formula	symmetry	system	experiment	method	formation energy [eV atom⁻¹]
GdHg2In5	I4/mmm	-	-	r2SCAN	-0.21
GaLiMg2	Fm-3m	-	-	PBE	-0.18
B3GdIr6	P-6	-	-	r2SCAN	-0.43
Cl6HfIn2	P21/c	-	-	r²SCAN+rVV10	-1.71
AgRb2Se4V	Fddd	-	-	PBE	-0.86
bridgmanite (magnesium metasilicate)	Pnma	-	formation enthalpy = -1457 kJ/mol (Mg-perovskite, 298 K)	HSE06	-2.73
C2H5OCl	P21	-	-	r²SCAN+D4	-0.22
Al2GdGe2	P-3m1	-	-	PBE	-0.43
Ba2GaO6Ta	R-3m	-	-	r2SCAN	-2.99
K2ReI6 (dipotassium hexaiodorhenate)	Fm-3m	-	-	r²SCAN+rVV10	-0.77
Li2WO4 (dilithium tungstate)	Fd-3m	-	Li2WO4 (R-3): formation enthalpy = -1603 kJ/mol	r2SCAN	-2.40
Na2S2O6 (disodium dithionate)	C2/m	-	Na2S2O6 (phase not stated): formation enthalpy = -399.9 kcal/mol (298 K)	PBE	-1.56
AgCuF6Tl2	Fm-3m	-	-	HSE06+D3	-1.59
Cr3AlB2	Pmm2	no spin	-	r2SCAN	-0.20
CaO6SnY2	P-1	-	-	PBE	-2.91
Ba3O9RaTa2	P3	-	-	PBEsol	-3.00
EuZn2As2	P-3m1	-	-	r2SCAN	-0.82
AsAu2CaGa	I4mm	-	-	r2SCAN	-0.58
C8P4S3	Cm	-	-	r²SCAN+rVV10	-0.05
K9(CN2)4(N3)	P1	-	-	r2SCAN	-0.50
HfIrLa	P4/nmm	-	-	PBE	-0.69
Ca12Ni2Sb3	I4/mmm	-	-	r2SCAN	-0.51
In2S6Zn3	P3m1	-	-	r²SCAN+rVV10	-0.81
antiperovskite Ca3NP	Pnma	-	-	r²SCANh	-1.24